Computed values

formula; space group; system; method; remark; result
beryllium chloride (BeCl2); Fm-3m, no. 225; -; PBE+D3; -; "lowest q = 0 optical phonon frequency ν_opt (minus sign if imaginary) -308.7 cm⁻¹; one-third of the trace of the high-frequency dielectric tensor 4.544"
Sc2GeSiO7; Cm, no. 8; +1.5% shear, axes [010] and [001]; PBE; -; calculated minimum direct energy gap 4.481 eV
Al3AsSb2; I-4m2, no. 119; -; PBEsol; -; B_0 59 GPa
Mn6RuPdN2; P4/mmm, no. 123; -; PBEsol; doubtful; "electronic density of states near the Fermi level (within about 0.2 eV) 0.762 states/eV per atom; electron spin polarization in an energy window around E_F 12.06 %; maximum site-projected spin moment 3.268 μ_B"